Calculated properties

When Bi1 Ca1 La2 N1 (P4/mmm, no. 123) is calculated with r2SCAN+rVV10, the magnitude of CQ(La) is 155 MHz, the highest ν_NQR(La) is 33.1 MHz, the Vzz at the Bi nucleus is -14.3 ×10²¹ V/m², the ηQ(Bi) is 0.00, the magnitude of CQ(Bi) is 146 MHz and the highest ν_NQR(Bi) is 24.4 MHz.